Within r2SCAN, the Ca2Cu3Zn14(11-23) surface (space group #166) is found to have a surface energy of 1.20 J/m². Within r2SCAN, the Sc2Ti3Sn3(10-12) surface (space group #193) is found to have a surface energy of 0.91 J/m². Within r²SCAN+rVV10, Li8(NO3)6(O2) (space group #14) is found to have a volume of 9.2 Å³ per atom. Within r2SCAN, CoNi3Be5 (space group #156) is found to have a phonon-limited resistivity at 300 K along the best direction in r2SCAN of 6.46 μΩ cm.